First-principles data

polar orthorhombic (Pca21) HfO2 with Sn on 6.25% of the cation sites (clamped to the polar phase's (001) plane at +2% biaxial strain, in its own lowest orientation, one quasi-random Hf30Sn2O64 cell) was studied in r2SCAN (remark: not checked against measurements), where its theoretical VBM–CBM gap (counting any defect levels) equals 4.57 eV.

polar orthorhombic (Pca21) HfO2 with Sr on 6.25% of the cation sites and Nb on 12.5% of the cation sites (stress-free, one quasi-random Hf26Nb4Sr2O64 cell, uniform polarization reversal through the tetragonal structure) was studied in HSE06 on r2SCAN+rVV10 geometries (remark: the tetragonal structure is distorted), where its theoretical VBM–CBM gap (at the transition state) equals 4.45 eV.

perovskite BaZrO3 with 2 Sn for Zr in 8 formula units (one quasi-random cell, stress-free, space group P4/mmm) was studied in DD-PBE0 on r2SCAN+rVV10 geometries (remark: not checked against measurements; its symmetry isn't settled), where its theoretical VBM–CBM gap equals 5.27 eV.

Within r2SCAN+rVV10, non-polar orthorhombic (Pbcn) HfO2 with Nd on 6.25% of the cation sites and compensating vacancies on 1.56% of the O sites (clamped to the polar phase's (111) plane at +2% biaxial strain, in its own lowest orientation, one quasi-random Hf30Nd2O63 cell) (remark: not checked against measurements; 4f levels left out) is found to have a theoretical VBM–CBM gap (counting any defect levels) of 3.89 eV.

polar o-ZrO2 with 12.5% of the cations replaced by Pr and 3.12% of the O sites left vacant as compensation (stress-free, one quasi-random Zr28Pr4O62 cell) was studied in PBEsol (remark: not checked against measurements; the polar phase is strongly distorted; 4f levels left out), where its theoretical VBM–CBM gap (counting any defect levels) equals 3.60 eV.

Within HSE06 on r2SCAN+rVV10 geometries, polar o-Hf0.5Zr0.5O2 with 3.12% of the cations replaced by Ba and 1.56% of the O sites left vacant as compensation ((001) film at +2% biaxial strain, one quasi-random Zr16Hf15BaO63 cell, lowest unconstrained path found for polarization reversal in 32 formula units) is found to have a theoretical VBM–CBM gap (at the transition state) of 5.16 eV.

Hf0.5Zr0.5O2:Gd,F (P21/c monoclinic) with 12.5% cation-site Gd and 6.25% anion-site F (stress-free, one quasi-random Hf14Zr14Gd4O60F4 cell) was studied in HSE06 on r2SCAN+rVV10 geometries (remark: not checked against measurements; 4f levels left out), where its theoretical VBM–CBM gap (counting any defect levels) equals 5.55 eV.

Within HSE06 on r2SCAN+rVV10 geometries, polar o-Hf0.25Zr0.75O2 with 3.12% of the cations replaced by Ba and 1.56% of the O sites left vacant as compensation (stress-free, one quasi-random Zr24Hf7BaO63 cell, uniform polarization reversal with the polar and spacer layers swapping roles) is found to have a theoretical VBM–CBM gap (at the transition state) of 5.37 eV.

a bilayer of BiTeI (Te-Bi-I from the bottom) on BiTeI (I-Bi-Te from the bottom) in AcB CbA stacking (sites lettered from the bottom, anions in capitals) was studied in r2SCAN+rVV10 (remark: not checked against measurements), where its theoretical VBM–CBM gap equals 1.52 eV.

polar o-Hf0.5Zr0.5O2 with 12.5% of the cations replaced by Y and 3.12% of the O sites left vacant as compensation ((111) film at +2% biaxial strain, one quasi-random Hf14Zr14Y4O62 cell, uniform polarization reversal with oxygen crossing the cation planes, through Pbcm) was studied in HSE06 on r2SCAN+rVV10 geometries (remark: the polar phase is strongly distorted), where its theoretical VBM–CBM gap (at the transition state) equals 4.80 eV.

antipolar orthorhombic (Pbca) HfO2 with Ca on 6.25% of the cation sites and compensating vacancies on 3.12% of the O sites (clamped to the polar phase's (111) plane at -2% biaxial strain, in its own lowest orientation, one quasi-random Hf30Ca2O62 cell) was studied in HSE06 on r2SCAN+rVV10 geometries (remark: not checked against measurements), where its theoretical VBM–CBM gap (counting any defect levels) equals 5.60 eV.

Within HSE06 on r2SCAN+rVV10 geometries, Sr-doped monoclinic Hf0.5Zr0.5O2 (P21/c) with Sr on 6.25% of cation sites and charge-compensating vacancies on 3.12% of O sites (clamped to the polar phase's (001) plane at +2% biaxial strain, in its own lowest orientation, one quasi-random Hf15Zr15Sr2O62 cell) (remark: not checked against measurements) is found to have a theoretical VBM–CBM gap (counting any defect levels) of 5.28 eV.

charge-compensated Gd-doped HfO2, space group Pbcn (No. 60), 6.25% cation-site doping, 1.56% of O sites vacant (clamped to the polar phase's (111) plane at +3% biaxial strain, in its own lowest orientation, one quasi-random Hf30Gd2O63 cell) was studied in r2SCAN (remark: not checked against measurements; 4f levels left out), where its theoretical VBM–CBM gap (counting any defect levels) equals 3.96 eV.

the P21/c monoclinic phase of HfO2 with C dopants at 3.12% of anion sites and charge-neutralizing O vacancies at 3.12% of sites (stress-free, Hf32C2O60 cell) was studied in r2SCAN+rVV10 (remark: not checked against measurements), where its theoretical VBM–CBM gap (counting any defect levels) equals 2.77 eV.

polar o-Hf0.25Zr0.75O2 with 6.25% of the cations replaced by Ga and 1.56% of the O sites left vacant as compensation (stress-free, one quasi-random Zr23Hf7Ga2O63 cell, uniform polarization reversal with the polar and spacer layers swapping roles) was studied in HSE06 on r2SCAN+rVV10 geometries, where its theoretical VBM–CBM gap (at the transition state) equals 5.24 eV.

HfO2:Y,F (P21/c monoclinic) with 3.12% cation-site Y and 1.56% anion-site F (stress-free, one quasi-random Hf31YO63F cell) was studied in HSE06 (remark: not checked against measurements), where its theoretical VBM–CBM gap (counting any defect levels) equals 5.76 eV.